| Compound | System | Functional | Result |
|---|---|---|---|
| AuPd | (11-20) surface slab, film thickness ~7 Å, {110}-oriented with respect to the parent cubic axes, Ag in place of the outermost Pd | DFT-PBEsol | E_vac − EF 4.90 eV |
| Sn2Ge2Te3Se | two-dimensional crystal | r²SCAN+rVV10 | E_mix (reference: SnGeSe2 and SnGeTe2 sheets of the same type) 20.38 meV/atom |